First-principles data

When Y substituting for Ca in perovskite RbCaH3 (substituted fraction x = 1/8) is calculated with HSE06 (remark: doubtful: it includes the strain energy of another functional's geometry), the substitution energy E_sub is 0.93 eV.
When Cd substituting for Ti in tetragonal SrTiO3 (space group #140) (substituted fraction x = 1/8) is calculated with r2SCAN+rVV10, the substitution energy E_sub is 10.84 eV.
We ran TM on As substituting for Te in InGaSTe (space group #187) (substituted fraction x = 1/8) (remark: doubtful: it includes the strain energy of another functional's geometry) and found that its substitution energy E_sub is 0.63 eV.
When Li substituting for Zn in FeZn2Al6 (space group #157) (substituted fraction x = 1/12) is calculated with r2SCAN+SOC (remark: doubtful: it includes the strain energy of another functional's geometry), the substitution energy E_sub is 0.32 eV.